Task: estimate the BLYP result for the (11-20) CGa2O surface (P3m1) (slab thickness = 10.0 Å) (remark: doubtful: it includes the strain energy of another functional's geometry).
Answer: γ_surf 0.94 J/m2

Q: What does PET-OMat-S (machine-learned potential) give for the (110) zincblende GaN surface (F-43m) (slab thickness = 14.6 Å)?
A: The γ_surf is 1.74 J/m2.

Q: What does EAM (force field) give for the (0001) surface of hcp Cu (P63/mmc) (14.9 Å film)?
A: The γ_surf is 1.85 J/m2.
As measured, Cu (fcc, Fm-3m) has a mean surface energy of 1.7 J/m².

Task: estimate the PBEsol result for the (0001) hexagonal close-packed Pb surface (slab thickness = 11.7 Å).
Answer: γ_surf 0.32 J/m2
Experiment gives Pb (fcc, Fm-3m) a mean surface energy of 0.61 J/m² (value for 0 K).

Task: estimate the PBEsol result for the (010) Co5Fe6Ni surface (Cmmm) (slab thickness = 17.8 Å).
Answer: γ_surf 2.63 J/m2

Task: estimate the PET-MAD-S 1.6 (machine-learned potential) result for the (100) Cs2FI surface (P4/mbm) (slab thickness = 17.4 Å).
Answer: γ_surf 0.15 J/m2

Task: estimate the SevenNet-l3i5 (machine-learned potential) result for the (11-20) OS2Ti2 surface (P-6m2) (slab thickness = 6.7 Å).
Answer: γ_surf 1.09 J/m2

Q: What does PET-OMat-S (machine-learned potential) give for the (110) surface of AuIn2 (Fm-3m) (11.6 Å film)?
A: The γ_surf is 0.50 J/m2.

Task: estimate the r²SCAN result for the (010) TaW surface (Cmme) (slab thickness = 6.9 Å).
Answer: γ_surf 3.07 J/m2

Task: estimate the LDA result for the (111) cubic BaCl2 surface (slab thickness = 17.1 Å) (remark: doubtful: it includes the strain energy of another functional's geometry).
Answer: γ_surf 0.33 J/m2

Task: estimate the r²SCAN result for the (110) Se4SnTi surface (Imma) (slab thickness = 10.4 Å) (remark: doubtful: it includes the strain energy of another functional's geometry).
Answer: γ_surf 0.21 J/m2

Q: What does revPBE give for the (100) PbFCl-type OSZr surface (slab thickness = 10.7 Å) (remark: doubtful: it includes the strain energy of another functional's geometry)?
A: The γ_surf is 0.58 J/m2.

Task: estimate the PBEsol result for the (100) surface of RhO2 (P42/mnm) (4.5 Å film).
Answer: γ_surf 1.68 J/m2

Q: What does r²SCAN give for the (100) tetragonal F2HK surface (slab thickness = 10.9 Å)?
A: The γ_surf is 0.29 J/m2.

Q: What does PBEsol give for the (11-20) surface of Ca3S2Se (P-6m2) (6.0 Å film)?
A: The γ_surf is 0.89 J/m2.

Q: What does PBEsol give for the (0001) alpha-quartz O2Si surface (P3121) (slab thickness = 5.5 Å)?
A: The γ_surf is 2.39 J/m2.
When O2Si (quartz, P3121) is measured, the mean surface energy is 0.78 J/m² (powder).

Task: estimate the PET-OMat-S (machine-learned potential) result for the (100) surface of BaHfTe3 (Pnma) (16.1 Å film).
Answer: γ_surf 0.28 J/m2

Task: estimate the PBEsol result for the (11-20) ordered Cd0.5Zn0.5O surface (P3m1) (slab thickness = 5.1 Å).
Answer: γ_surf 0.82 J/m2

Task: estimate the LDA result for the (100) ordered Ga0.5Al0.5N surface (P-4m2) (slab thickness = 4.7 Å) (remark: doubtful: it includes the strain energy of another functional's geometry).
Answer: γ_surf 2.43 J/m2

Q: What does PBE give for the (001) PdPtTe4 surface (P21/c) (slab thickness = 6.6 Å) (remark: doubtful: it includes the strain energy of another functional's geometry)?
A: The γ_surf is 0.09 J/m2.

Task: estimate the r²SCAN result for the (10-10) CNTi2 surface (R-3m) (slab thickness = 3.5 Å).
Answer: γ_surf 2.91 J/m2

Q: What does vdW-DF give for the (010) Ge2NiPd surface (P21/m) (slab thickness = 5.2 Å) (remark: doubtful: it includes the strain energy of another functional's geometry)?
A: The γ_surf is 1.14 J/m2.

Q: What does PBE give for the (010) surface of TaNbAsP (Imm2) (3.4 Å film)?
A: The γ_surf is 1.77 J/m2.

Task: estimate the CHGNet 0.3.0 (machine-learned potential) result for the (11-20) ordered Mg0.5Cd0.5Te surface (R3m) (slab thickness = 9.3 Å).
Answer: γ_surf 0.14 J/m2